KCu3WS4 (space group P21) / r2SCANh / volume 23.4 Å³ per atom
Re3Ir11Al16 (space group Cmmm) / r2SCAN / volume 13.6 Å³ per atom
RbSr3Ge2Ta2O12 (space group Pn-3m) / r2SCAN / volume 12.1 Å³ per atom
Mn5Ga3 (space group Cmmm) / r2SCAN / volume 14.2 Å³ per atom
La2MgTe3Se (space group Pnma) / r2SCAN / volume 37.6 Å³ per atom
AgHfIrS4 (space group Imma) / r2SCAN+rVV10 / volume 19.8 Å³ per atom
TaPt (space group Pmma) / PBEsol / volume 15.9 Å³ per atom
Li2AgI3 (space group Cmc21) / r2SCAN+rVV10 / volume 32.7 Å³ per atom
AgCuWS4 (space group I222) / r2SCAN / volume 23.9 Å³ per atom
HfTaPb (space group P4/nmm) / r2SCAN / volume 23.7 Å³ per atom
Hf31RuO64 (space group P1) / r2SCAN / volume 11.1 Å³ per atom
Zn4O(SeO4)3 (space group F-43c) / HSE06 / volume 23.7 Å³ per atom